Computed values

formula  space group  system  method  remark  surface energy per unit area [J m⁻²]
NbTiO4(1 0 0)  I-4m2, #119  3.9 Å film  DFT-LDA  doubtful: it includes the strain energy of another functional's geometry  0.87
tetragonal stannous fluoride(0 0 1)  -  8.2 Å film  DFT (PBEsol)  -  0.08
MoNb(0 1 0)  Cmmm, #65  4.6 Å film  AM05  doubtful: it includes the strain energy of another functional's geometry  2.83
PdSb2  C2/c  (001) surface, 15.0 Å film  DFT-LDA  doubtful: it includes the strain energy of another functional's geometry  0.94